Simulation summary

Within transition-state theory on HSE06-D3(BJ)//r2SCAN+rVV10, the reaction WF5* + H2 → WHF4* + HF on amorphous SiO2 with 4.1 OH per nm², carrying the product of O-H* + WF6 → O-WF5* + HF (1.45 nm² cell, gas at 10 Pa) (remark: not checked against measurements; one patch of a glass that a learned potential made; the reference surface relaxed to a lower form; the slab has a lower form) is found to have a log10 of net reaction events per site per second at 150 °C, disregarding competing reactions of -17.6, a log10 of net reaction events per site per second at 250 °C, disregarding competing reactions of -13.8, a log10 of net reaction events per site per second at 350 °C, disregarding competing reactions of -11.3 and a log10 of net reaction events per site per second at 450 °C, disregarding competing reactions of -9.4.